Simulation summary

We ran PBEsol on BaCd2C3N6 (C2/m, No. 12) and found that its mean Cd–neighbor distance (6 nearest neighbors) is 2.378 Å and its mean Ba–neighbor distance (6 nearest neighbors) is 2.739 Å.
When Cd2Nb2S7 (C2/m) is calculated with HSE06, the mean Cd–neighbor distance (6 nearest neighbors) is 2.913 Å.
When Mg3CdF8 (magnesium cadmium fluoride) (Immm, No. 71) is calculated with r2SCAN, the mean Cd–neighbor distance (6 nearest neighbors) is 2.195 Å.
We ran r2SCAN on MgCd3F8 (magnesium cadmium fluoride) (Immm, No. 71) and found that its mean Cd–neighbor distance (6 nearest neighbors) is 2.228 Å.